Q: What does DD-RSH-CAM give for Re on Al's site in alpha-Al2O3 (space group R-3c) (remark: spin-orbit coupling matters here, and is left out; less sure for a partly filled d or f shell; the host's gap may be too wide)?
A: The charge-state transition level (1-/0) referenced to the VBM is 7.37 eV, the charge-state transition level (1-/0) under the CBM is 2.61 eV, the charge-state transition level (2-/1-) referenced to the VBM is 8.49 eV and the charge-state transition level (2-/1-) under the CBM is 1.49 eV.

Q: What does transition-state theory on HSE06-D3(BJ)//r²SCAN+rVV10 with a ωB97M-V cluster correction give for the reaction AsH2C(CH3)3(g) → AsHC(CH3)3* + H* (dissociative adsorption) at the two atoms of one dimer (bare Ge and bare Ge) on H-terminated Ge(001)-(2×1) except at the reaction site (periodic surface cell, 2.56 nm²) (remark: r2SCAN+rVV10 missed its lab check on barriers)?
A: The log10 k$_{ads}$→TS (k in s⁻¹) at 300 °C is 4.9, the log10 k$_{ads}$→TS (k in s⁻¹) at 400 °C is 6.1 and the log10 k$_{ads}$→TS (k in s⁻¹) at 500 °C is 7.0.

Task: estimate the r2SCAN result for Si on Zr's site in a stack of orthorhombic Hf0.5Zr0.5O2 between W(001) electrodes with 6.0 more O per nm² (3.5 Å from the electrode's outer plane at interface 1, in the orthorhombic Hf0.5Zr0.5O2, at a site bonded to 7 O, 7.5×10¹³ per cm²) (remark: one site in one model; the defect moves or rebonds away from this site; includes a wider rearrangement of the stack; not checked against measurements).
Answer: defect formation energy at the Fermi level of the electrode, relative to Si and hcp Zr 3.89 eV

Q: What does r²SCAN+rVV10 give for a C atom (in CH2O; bonded to 2 H and O, and to Ru of the surface) of the adsorbed product of the step OMe* → H2C=O* + H* (earlier: OMe is adsorbed alone) on pristine ruthenium (0001) substrate (at a coverage of 0.99/nm²) (remark: the product may have lower forms)?
A: The interatomic distance between bonded C and H atoms is 1.10 angstrom, the interatomic distance between bonded C and O atoms is 1.40 angstrom, the C–Ru bond length to the surface is 2.12 angstrom and the z − z(top heavy atom of the adsorbate-free surface) is 2.0 angstrom.